cubic YScRhZn [F-43m]
functional: r2SCAN
remark: metallic, and in good metals electrons carry most of the heat
Pugh's ratio B/G: 3.63
longitudinal wave velocity: 4.56 km/s
transverse wave speed cT: 2.05 km/s
vm: 2.31 km/s
ΘD: 256 K
lower limit of lattice thermal conductivity: 0.67 W/m-K

triclinic C14H14Cl2N2OZn [P-1]
functional: HSE06
theoretical min. direct gap: 2.67 eV
theoretical band gap with SOC: 2.65 eV